DFT results

BaSbAsO₆ (#149); r²SCAN; lattice constant a 5.119 Å; lattice constant c 5.829 Å; density 5.399 g/cm³; mean distance to the nearest neighbour 1.961 Å
Zr-Al compound ZrAl (#62); r²SCAN; lattice constant a 5.763 Å; lattice constant b 4.662 Å; lattice constant c 5.772 Å; density 5.062 g/cm³; mean distance to the nearest neighbour 2.868 Å [experiment: ZrAl (Cmcm): density = 5.022 g/cm³ (X-ray density)]
Al₂AsSb (#115); r²SCAN; lattice constant a 4.192 Å; lattice constant c 5.936 Å; density 3.990 g/cm³; mean distance to the nearest neighbour 2.537 Å; shortest distance from As to its first shell of neighbours 2.504 Å; longest distance from As to its first shell of neighbours 2.504 Å
Ta-Pt compound Ta₃Pt₄ (#139); r²SCAN; lattice constant a 3.365 Å; lattice constant c 20.37 Å; density 19.05 g/cm³; mean distance to the nearest neighbour 2.719 Å
silver lead bromide (Ag₂PbBr₄) (#12), (010) in-plane biaxial strain of +0.75%; GGA-PBEsol; lattice constant a 13.52 Å; lattice constant b 4.451 Å; lattice constant c 7.519 Å; density 5.627 g/cm³; mean distance to the nearest neighbour 2.659 Å; shortest distance from Pb to its first shell of neighbours 3.012 Å
ruthenium monosilicide (RuSi) (#166); r²SCAN; lattice constant a 4.121 Å; lattice constant c 5.060 Å; density 8.648 g/cm³; mean distance to the nearest neighbour 2.524 Å; mean distance from Si to its 8 nearest neighbours 2.526 Å [experiment: RuSi (cubic, T^4, P213): density = 8.3 g/cm³]
PbSn₂GeSe₂Te₂ (#6), (001) in-plane biaxial strain of -0.8%; r2SCAN+rVV10; lattice constant a 4.636 Å; lattice constant b 4.213 Å; lattice constant c 11.83 Å; density 6.689 g/cm³; mean distance to the nearest neighbour 2.757 Å; shortest distance from Te to its first shell of neighbours 2.714 Å
ZnMg3S3Se (R3m), +1.5% biaxial strain in the (11-20) plane; r²SCAN; lattice constant a 4.032 Å; lattice constant c 39.97 Å; density 2.813 g/cm³; mean distance to the nearest neighbour 2.435 Å; shortest distance from Se to its first shell of neighbours 2.526 Å; longest distance from Se to its first shell of neighbours 2.594 Å
hafnium molybdenum germanide (HfMoGe) (#62), (010) in-plane biaxial strain of +0.5%; r²SCAN; lattice constant a 7.014 Å; lattice constant b 3.510 Å; lattice constant c 8.357 Å; density 11.20 g/cm³; mean distance to the nearest neighbour 2.626 Å; shortest distance from Mo to its first shell of neighbours 2.560 Å
yttrium copper tin sulfide (Y₃CuSnS₇) (#173); HSE; lattice constant a 9.723 Å; lattice constant c 6.232 Å; density 4.383 g/cm³; mean distance to the nearest neighbour 2.418 Å [experiment: a = 9.67 Å (hexagonal), density = 4.468 g/cm³ (hexagonal, calculated from X-ray cell)]
Ru₂LaSi₂N (#139), uniaxial strain ∥ [110]: +3%; r²SCAN; lattice constant a 4.162 Å; lattice constant c 11.25 Å; density 7.016 g/cm³; mean distance to the nearest neighbour 2.129 Å; shortest distance from Si to its first shell of neighbours 1.730 Å; longest distance from Si to its first shell of neighbours 1.730 Å
SrAg2S2 (I41/amd); HSE; lattice constant a 6.160 Å; lattice constant c 12.81 Å; density 5.021 g/cm³; mean distance to the nearest neighbour 2.504 Å
HZO (HfZrO₄) (#119), (001) in-plane biaxial strain of +1.5%; r²SCAN; lattice constant a 4.056 Å; lattice constant c 10.41 Å; density 6.473 g/cm³; mean distance to the nearest neighbour 2.084 Å; shortest distance from O to its first shell of neighbours 2.078 Å; longest distance from O to its first shell of neighbours 2.147 Å
Pb2Sn2HgS5 (Cm); r²SCAN; lattice constant a 7.349 Å; lattice constant b 4.201 Å; lattice constant c 16.77 Å; density 6.501 g/cm³; mean distance to the nearest neighbour 2.648 Å; β of the conventional cell 91.95 °
chalcopyrite zinc silicon nitride, (001) in-plane biaxial strain of -1%; r²SCAN; lattice constant a 4.399 Å; lattice constant c 8.389 Å; density 4.969 g/cm³; mean distance to the nearest neighbour 1.815 Å; shortest distance from N to its first shell of neighbours 1.743 Å; longest distance from N to its first shell of neighbours 1.743 Å
Ga₃NPAs (#156); GGA-PBEsol; lattice constant a 3.684 Å; lattice constant c 9.124 Å; density 5.094 g/cm³; mean distance to the nearest neighbour 2.179 Å; shortest distance from P to its first shell of neighbours 2.306 Å; longest distance from P to its first shell of neighbours 2.322 Å